Calculated properties

DFT-r2SCAN gives Fe3Ir (Fm-3m, No. 225) a volume of 12.7 Å³ per atom.